Task: estimate the transition-state theory on rev-vdW-DF2//r2SCAN+rVV10 result for the etch step (*O)2SiF2 + HF(g) → (*O)SiF3 + *OH (HF breaking the Si-O back bond) on amorphous SiO2 with an areal fluorine density of 4.1 atoms/nm² (Si center, neighbors before reaction F (1.56 Å), F (1.58 Å), O (1.60 Å) and O (1.61 Å), scission of the 1.61 Å bond, 1.45 nm² cell) (remark: r2SCAN+rVV10 missed its lab check on barriers; one patch of a glass that a learned potential made; one site of one small amorphous model; the surface is metastable, as it has a lower form).
Answer: log10 of the rate of crossing the barrier in s⁻¹ (from the gas at 1 Torr, per free site, 25 °C) -9.2, log10 of the rate of crossing the barrier in s⁻¹ (from the gas at 1 Torr, per free site, 250 °C) -4.3, log10 of the rate of crossing the barrier in s⁻¹ (from the gas at 1 Torr, per free site, 600 °C) -1.6, log10 of the rate constant of crossing the barrier in s⁻¹ (from the adsorbed state, 25 °C) -2.8 and log10 of the rate constant of crossing the barrier in s⁻¹ (from the adsorbed state, 250 °C) 3.5

Q: What does transition-state theory on r2SCAN+rVV10 give for the etch step (*Si)SiF3 + HF(g) → *SiH + SiF4(g) (HF breaking the last Si-Si back bond; once the site has reacted with 2 F2) on Si(111), with one F on each top Si atom (1.15 nm² cell) (remark: this method missed its lab check on barriers; a lower path may exist; an adsorbed atom starts beneath the surface)?
A: The log10 of the rate of crossing the barrier in s⁻¹ (from the gas at 1 Torr, per free site, 25 °C) is -17.7, the log10 of the rate of crossing the barrier in s⁻¹ (from the gas at 1 Torr, per free site, 250 °C) is -9.0, the log10 of the rate of crossing the barrier in s⁻¹ (from the gas at 1 Torr, per free site, 600 °C) is -4.2, the log10 of the rate constant of crossing the barrier in s⁻¹ (from the adsorbed state, 25 °C) is -12.1, the log10 of the rate constant of crossing the barrier in s⁻¹ (from the adsorbed state, 250 °C) is -1.5 and the log10 of the rate constant of crossing the barrier in s⁻¹ (from the adsorbed state, 600 °C) is 4.1.

Task: estimate the transition-state theory on rev-vdW-DF2//r2SCAN+rVV10 result for the reaction MoF6 → MoF5* + F* (dissociative adsorption) on uncovered Rh(111) surface (slab model with a 0.99 nm² lateral cell) (remark: r2SCAN+rVV10 missed its lab check on barriers; its electronic state is in doubt; r2SCAN+rVV10's magnetism here may be an artefact).
Answer: log10 of the rate of crossing the barrier in s⁻¹ (from the gas at 1 Torr, per free site, 400 °C) 4.2, log10 of the rate constant of crossing the barrier in s⁻¹ (from the adsorbed state, 100 °C) 6.1, log10 of the rate constant of crossing the barrier in s⁻¹ (from the adsorbed state, 200 °C) 7.2, log10 of the rate constant of crossing the barrier in s⁻¹ (from the adsorbed state, 300 °C) 8.0 and log10 of the rate constant of crossing the barrier in s⁻¹ (from the adsorbed state, 400 °C) 8.5

Task: estimate the transition-state theory on r2SCAN+rVV10 result for the ligand transfer F* + SiHCl(CH3)2 → Cl* + SiHF(CH3)2, which hands Cl to a top Sn atom (originally bonded to 6 F) on (001) SnF4 surface (periodic surface cell, 1.65 nm² in area) (remark: this method missed its lab check on barriers; a higher saddle may lie on the way).
Answer: log10 of the rate of crossing the barrier in s⁻¹ (from the gas at 1 Torr, per free site, 150 °C) -4.3, log10 of the rate of crossing the barrier in s⁻¹ (from the gas at 1 Torr, per free site, 250 °C) -3.5, log10 of the rate of crossing the barrier in s⁻¹ (from the gas at 1 Torr, per free site, 350 °C) -3.0, log10 of the rate constant of crossing the barrier in s⁻¹ (from the adsorbed state, 150 °C) 4.2, log10 of the rate constant of crossing the barrier in s⁻¹ (from the adsorbed state, 250 °C) 5.9 and log10 of the rate constant of crossing the barrier in s⁻¹ (from the adsorbed state, 350 °C) 7.0